[rVV10] Co₂Pd, film, in (110) orientation,, ~7 Å thick ({100} of the parent cubic lattice), outermost Pd replaced by Ag: density of states within about 0.2 eV of the Fermi energy = 0.912 states/eV per atom, spin polarization around the Fermi energy = -65.32 %, largest on-site spin moment = 1.815 μB
[SevenNet-0 (machine-learned potential)] B2 YIr (Pm-3m), (110) surface, 14.3 Å film: surface formation energy = 1.09 J/m²